DFT results

| Compound | Space group | Method | Magnetic moment [Bohr magnetons per atom] |
|---|---|---|---|
| Bi$_{2}$Mg$_{8}$O$_{11}$ | P2$_{1}$ | r2SCAN+U | 0.00 |
| YBe$_{2}$ | P6/mmm | r2SCAN meta-GGA | 0.00 |
| TeO2 | I41/a | r2SCAN+rVV10 | 0.00 |
| ZnBe3O4 | I-42m | r2SCAN meta-GGA | 0.00 |
| Li$_{2}$MgZnP$_{2}$ | I$\bar{4}$2d | r2SCAN meta-GGA | 0.00 |
| RbCa$_{2}$Au$_{4}$ | Immm | r2SCAN meta-GGA | 0.00 |
| GaZrF7 | P21 | r2SCAN meta-GGA | 0.00 |
| Cu9Ga4 | P-43m | r2SCAN meta-GGA | 0.00 |
| Zr$_{5}$C$_{4}$N | I4/m | r2SCAN meta-GGA | 0.00 |
| VIO$_{5}$ | P2$_{1}$ | r2SCAN+rVV10 | 0.00 |
| Nb$_{2}$Si | P6$_{2}$22 | DFT (PBEsol) | 0.00 |
| CsSc$_{3}$O$_{5}$ | Pmmm | DFT (PBEsol) | 0.00 |
| IrPtGe$_{2}$ | Pmn2$_{1}$ | r2SCAN meta-GGA | 0.00 |
| ZnGa$_{2}$SnN$_{4}$ | Cmc2$_{1}$ | r2SCAN meta-GGA | 0.00 |
| Cs$_{2}$Hf$_{8}$NiBe$_{7}$HgTe$_{8}$ | P1 | r2SCAN+rVV10 | 0.00 |
| Ga$_{2}$ZrSe$_{4}$ | P3m1 | HSE06 hybrid DFT | 0.00 |